PBE+D3 predicts that the (0001) surface of β-Ge3N4 (7.7 Å thick film) (remark: doubtful: it includes the strain energy of another functional's geometry) has a surface formation energy of 2.1 J m-2.

MS2 gives HfVPd2Ni4Ge4 (I4mm) a near-Fermi-level density of states (DOS, window half-width ≈ 0.4 eV) of 0.769 states/eV per atom.

r²SCAN+D3(BJ) gives a neutral Bi-on-Sb antisite (next to 6 Te) in Bi2Sb2SeTe5 (Cm) (30-atom cell) an avg. 1NN radial relaxation around the defect (+ outward, − inward) of 0.055 Å and a largest displacement magnitude among host-lattice atoms of 0.078 Å.

DFT (PBE) gives substitutional Au on the Ni site in Fe3Co2Ni (P4/mmm) (site fraction 1/4) (remark: doubtful) an energy of substitution of 0.6 eV.

r2SCAN meta-GGA gives a neutral Cd vacancy defect (next to 4 Se) in Cd3SSe2 (I-4m2) (30 atoms per supercell) (remark: doubtful: the moment doesn't fit the electron count, so bands are partly filled on this k-mesh) a net μ_spin per cell of 1.249 μB and a highest spin moment of any atom of 0.146 μB.

DFT (PBE) predicts that the (010) surface of Ta2NbCN2 (Amm2) (4.6 Å thick film) has a WF of 4.4 eV.

PBE+D3(BJ) predicts that substitutional Ge on the As site (site 1 of 5) in ordered In0.8Ga0.2As (Cm) (site fraction 1/15) has a theoretical energy of the lowest unoccupied state relative to the highest occupied state of 0.000 eV.

DFT (PBE) predicts that the (11-20) surface of InGaZnO4 (R3m) (5.0 Å thick film) has a surface formation energy of 1.1 J m-2.

RPBE gives the (11-20) surface of Li4Ag2InBi (R3m) (4.6 Å thick film) a WF of 3.1 eV.

rSCAN gives ordered Ba0.5Sr0.5ZrO3 (Imm2) (remark: doubtful: it includes the strain energy of another functional's geometry) an E_f of -3.6 eV per atom.

PBE+D3(BJ) gives a sheet of BiInSb4Te9 (Cm) (2-layer) (remark: doubtful) a conduction band minimum below the vacuum level of 4.6 eV.

DFT (PBEsol) predicts that a sheet of CrBr2Cl has an ionization energy of 6.2 eV.